Simulation summary

## Ba3Nb2O2(PO4)4 (P-1), (001) surface, ending in O over BaO
r2SCAN results
computed band gap at the surface: 3.71 eV

## AuLaSe$_2$ (Pbcm), (110) face, terminated by 2 Se over LaSe
r2SCAN+rVV10 results
computed band gap at the surface: 1.35 eV

## La$_4$O$_7$Pd (C2/m), (010) face, terminated by La4O7Pd over La4O7Pd
r2SCAN results
computed band gap at the surface: 0.72 eV

## AgBF$_4$ (silver fluoroborate) (Pnma), (100) face, terminated by F over 2 F (out of 3 F), B, F (out of 3 F), Ag and F
r2SCAN results
computed band gap at the surface: 3.38 eV

## β-tin(II) sulfide, (131) face, terminated by Sn over S
r2SCAN+rVV10 results
computed band gap at the surface: 0.30 eV

## MoO3 (Cmcm), (010) surface, ending in O over Mo
r2SCAN+rVV10 results
computed band gap at the surface: 0.34 eV

## Cu$_4$Gd$_4$Rb$_2$S$_9$ (C2/m), (100) face, terminated by half a plane of S over Rb
r2SCAN results
computed band gap at the surface: 1.07 eV

## Ba$_2$O$_3$Zn (C2/c), (001) face, terminated by O over Ba
r2SCAN results
computed band gap at the surface: 2.89 eV

## MgTe$_4$Zn$_3$ (I-42m), (001) face, terminated by half a plane of Zn over 2 Te
r2SCAN+rVV10 results
computed band gap at the surface: 2.01 eV

## AgF$_6$O$_2$SSb (P2$_1$/c), (10-1) face, terminated by 4 F over F
r2SCAN results
computed band gap at the surface: 2.42 eV

## As$_2$SSe$_2$ (C2/m), (201) face, terminated by Se over S
r2SCAN+rVV10 results
computed band gap at the surface: 0.78 eV

## LiNa$_3$O$_7$P$_2$ (C222$_1$), (001) face, terminated by half a plane of Na over O
r2SCAN results
computed band gap at the surface: 5.42 eV